compound  symmetry  theory  remark  energy of mixing from CaNb2O6 and CaSb2O6 in the C2/m structure [meV/atom]
monoclinic NbCaSbO$_{6}$  Cm  r2SCAN+D3(BJ)-ATM  doubtful: it includes the strain energy of another functional's geometry  20.42